r²SCAN+rVV10 gives polar orthorhombic (Pca21) HfO2 with Sr on 3.12% of the cation sites and compensating vacancies on 1.56% of the O sites (clamped to the polar phase's (111) plane at -3% biaxial strain, in its own lowest orientation, one quasi-random Hf31SrO63 cell) an effective coordination number of strontium of 6.3, a mean bond distance of Sr to its bonded neighbours of 2.412 angstrom, an effective coordination number of hafnium of 6.7, a mean bond distance of Hf to its bonded neighbours of 2.106 angstrom, an effective coordination number of oxygen of 3.4 and a mean bond distance of O to its bonded neighbours of 2.108 angstrom. r²SCAN+rVV10 predicts that polar orthorhombic (Pca21) ZrO2 with Sr on 3.12% of the cation sites and compensating vacancies on 1.56% of the O sites (clamped to the polar phase's (111) plane at +3% biaxial strain, in its own lowest orientation, one quasi-random Zr31SrO63 cell) has an effective coordination number of strontium of 6.3, a mean bond distance of Sr to its bonded neighbours of 2.462 angstrom, an effective coordination number of zirconium of 6.3, a mean bond distance of Zr to its bonded neighbours of 2.148 angstrom, an effective coordination number of oxygen of 3.2 and a mean bond distance of O to its bonded neighbours of 2.152 angstrom. r²SCAN+rVV10 predicts that polar orthorhombic (Pca21) HfO2 with Sr on 6.25% of the cation sites and compensating vacancies on 3.12% of the O sites ((111) film at +2% biaxial strain, one quasi-random Hf30Sr2O62 cell) (remark: the polar phase is strongly distorted) has an effective coordination number of strontium of 6.8, a mean bond distance of Sr to its bonded neighbours of 2.498 angstrom, an effective coordination number of hafnium of 6.4, a mean bond distance of Hf to its bonded neighbours of 2.128 angstrom, an effective coordination number of oxygen of 3.3 and a mean bond distance of O to its bonded neighbours of 2.133 angstrom. r²SCAN+rVV10 gives Sr-doped monoclinic Hf0.5Zr0.5O2 (P21/c) with Sr on 3.12% of cation sites and charge-compensating vacancies on 1.56% of O sites (clamped to the polar phase's (001) plane at -2% biaxial strain, in its own lowest orientation, one quasi-random Zr16Hf15SrO63 cell) an effective coordination number of strontium of 5.5, a mean bond distance of Sr to its bonded neighbours of 2.385 angstrom, an effective coordination number of hafnium of 6.6, a mean bond distance of Hf to its bonded neighbours of 2.106 angstrom, an effective coordination number of zirconium of 6.5 and a mean bond distance of Zr to its bonded neighbours of 2.120 angstrom. r²SCAN+rVV10 predicts that polar orthorhombic (Pca21) ZrO2 with Sr on 3.12% of the cation sites and compensating vacancies on 1.56% of the O sites (stress-free, one quasi-random Zr31SrO63 cell) has an effective coordination number of strontium of 6.3, a mean bond distance of Sr to its bonded neighbours of 2.443 angstrom, an effective coordination number of zirconium of 6.6, a mean bond distance of Zr to its bonded neighbours of 2.143 angstrom, an effective coordination number of oxygen of 3.3 and a mean bond distance of O to its bonded neighbours of 2.144 angstrom. r²SCAN+rVV10 predicts that t-phase Hf0.5Zr0.5O2 (P42/nmc) with 3.12% Sr (cation-site basis) and 1.56% compensating O vacancies (O-site basis) (stress-free, one quasi-random Zr16Hf15SrO63 cell) (remark: the tetragonal cell is distorted, and is tetragonal only on average) has an effective coordination number of strontium of 7.0, a mean bond distance of Sr to its bonded neighbours of 2.476 angstrom, an effective coordination number of hafnium of 6.5, a mean bond distance of Hf to its bonded neighbours of 2.126 angstrom, an effective coordination number of zirconium of 6.6 and a mean bond distance of Zr to its bonded neighbours of 2.148 angstrom. r²SCAN+rVV10 gives t-phase HfO2 (P42/nmc) with 6.25% Sr (cation-site basis) and 3.12% compensating O vacancies (O-site basis) (stress-free, one quasi-random Hf30Sr2O62 cell) (remark: the tetragonal cell is distorted, and is tetragonal only on average) an effective coordination number of strontium of 7.1, a mean bond distance of Sr to its bonded neighbours of 2.487 angstrom, an effective coordination number of hafnium of 6.7, a mean bond distance of Hf to its bonded neighbours of 2.133 angstrom, an effective coordination number of oxygen of 3.4 and a mean bond distance of O to its bonded neighbours of 2.139 angstrom. r²SCAN+rVV10 predicts that polar Pca21 ZrO2 containing 6.25 Sr atoms per 100 cation sites and 3.12 compensating vacancies per 100 O sites (dopants successively filling adjacent cation sheets normal to [001]) (stress-free, Zr30Sr2O62 cell) has an effective coordination number of strontium of 6.5, a mean bond distance of Sr to its bonded neighbours of 2.460 angstrom, an effective coordination number of zirconium of 6.5, a mean bond distance of Zr to its bonded neighbours of 2.139 angstrom, an effective coordination number of oxygen of 3.3 and a mean bond distance of O to its bonded neighbours of 2.143 angstrom.